Computed values

We ran DFT (r2SCAN) on the (1-10) triclinic gadolinium aluminum molybdenum oxide Gd8Al7MoO24 surface [P-1, triclinic] and found that its specific surface energy is 1.62 J/m^2.

We ran DFT (r2SCAN) on the (11-22) hexagonal ruthenium monoboride surface [P-6m2, hexagonal] and found that its specific surface energy is 2.89 J/m^2.

We ran DFT (r2SCAN) on the (010) perovskite calcium metastannate surface and found that its specific surface energy is 1.39 J/m^2.

When the (110) petzite AuAg3Te2 surface is calculated with r2SCAN+rVV10 (remark: may be polar), the specific surface energy is 0.53 J/m^2.

We ran DFT (r2SCAN) on the (010) orthorhombic yttrium nickel aluminum germanide Y2NiAlGe5 surface [Amm2, orthorhombic] (without spin polarization) and found that its specific surface energy is 1.18 J/m^2.

We ran DFT (r2SCAN) on the (100) cubic Mg6SiO8 surface [Fm-3m, cubic] and found that its specific surface energy is 1.04 J/m^2.

When the (100) surface of SiSe [P21/c] is calculated with DFT (r2SCAN), the specific surface energy is 0.04 J/m^2.

When the (100) η-Ni2Ti4O surface is calculated with DFT (r2SCAN), the specific surface energy is 2.43 J/m^2.

We ran DFT (r2SCAN) on the (0001) thallium indium sulfide-III surface (remark: may be polar) and found that its specific surface energy is 0.64 J/m^2.

When the (111) surface of LuRh3B [Pm-3m] is calculated with DFT (PBEsol), the specific surface energy is 2.44 J/m^2.

We ran DFT (r2SCAN) on the (100) monoclinic potassium lithium niobium oxide K2LiNbO4 surface [P21/c, monoclinic] and found that its specific surface energy is 0.30 J/m^2.

When the (012) orthorhombic V5SiC2 surface [Immm, orthorhombic] is calculated with DFT (r2SCAN), the specific surface energy is 2.81 J/m^2.

We ran DFT (r2SCAN) on the (20-21) hexagonal intermetallic LaAg2Ga3 surface [P6/mmm, hexagonal] and found that its specific surface energy is 0.92 J/m^2.

When the (111) cubic intermetallic Fe3Sn7 surface [Im-3m, cubic] is calculated with DFT (r2SCAN), the specific surface energy is 0.63 J/m^2.

When the (023) triclinic iron germanide Fe13Ge2 surface [P-1, triclinic] is calculated with DFT (r2SCAN), the specific surface energy is 2.17 J/m^2.

When the (10-13) hexagonal tungsten nickel phosphide WNiP2 surface [P63/mmc, hexagonal] (without spin polarization) is calculated with DFT (r2SCAN), the specific surface energy is 1.60 J/m^2.

When the (11-20) surface of Cu3Si [P63/mmc] is calculated with DFT (r2SCAN), the specific surface energy is 1.32 J/m^2.

When the (100) orthorhombic intermetallic ZrAu3 surface [Pmmn, orthorhombic] is calculated with DFT (r2SCAN), the specific surface energy is 1.37 J/m^2.

We ran DFT (r2SCAN) on the (310) orthorhombic magnesium cadmium oxide MgCd2O3 surface [Cmc21, orthorhombic] and found that its specific surface energy is 1.09 J/m^2.

When the (310) tetragonal strontium gallium aluminum telluride SrGaAlTe4 surface [P4/nbm, tetragonal] is calculated with r2SCAN+rVV10, the specific surface energy is 0.43 J/m^2.

When the (20-21) hexagonal zirconium molybdenum phosphide ZrMoP surface [P-62m, hexagonal] is calculated with DFT (r2SCAN), the specific surface energy is 2.35 J/m^2.

When the (311) surface of Ti3Zn3O [Fd-3m] is calculated with DFT (r2SCAN), the specific surface energy is 1.93 J/m^2.

When the (100) surface of Ni3Si2 [Cmcm] (no spin) is calculated with DFT (r2SCAN), the specific surface energy is 1.81 J/m^2.

We ran DFT (r2SCAN) on the (010) orthorhombic ordered Sc0.5Al0.5N surface [Pmc21, orthorhombic] and found that its specific surface energy is 1.83 J/m^2.